low-density amorphous InGaZnO$_{4}$ (4.75 g/cm³), Ga atom (bonded to 4 O; 3.57 Å from the defect) at interstitial H (charge +1; as a hydroxyl; nearest metals Zn at 2.6 Å, In at 2.6 Å, In at 2.7 Å, Ga at 3.3 Å and Ga at 3.6 Å) by HSE06 on r²SCAN geometries (remark: such values missed their lab check; a learned potential made the glass; includes a lasting rearrangement of the glass; the sign means little, as η is near 1) → ⁷¹Ga QCC (C_Q) 4.4 MHz
amorphous form of Ga$_{2}$O$_{3}$, Ga atom (bonded to 5 O; 2.51 Å from the defect) at interstitial H (charge +1; as a hydroxyl; nearest metals Ga at 2.4 Å, Ga at 2.5 Å, Ga at 2.7 Å, Ga at 3.1 Å and Ga at 3.3 Å) by HSE06 on r²SCAN geometries (remark: such values missed their lab check; a learned potential made the glass; includes a lasting rearrangement of the glass) → ⁷¹Ga QCC (C_Q) -13.9 MHz